First-principles data

According to r²SCAN, orthorhombic Ca$_{3}$Au$_{6}$Ga$_{5}$ [Immm, orthorhombic] has an energy of formation of -0.61 eV/atom.
According to HSE, MoNCl [C2/m] has a calculated band gap of 0.00 eV.
According to GGA-PBE, hexagonal Ru$_{3}$RhB$_{6}$ [P$\bar{6}$m2, hexagonal] (compare: mixture) has a volume in PBE of 9.51 Å³ per atom and a formation energy in PBE of -0.295 eV per atom.
According to r²SCAN, LaSnH [Cmcm] has a volume of 21.3 Å³/atom.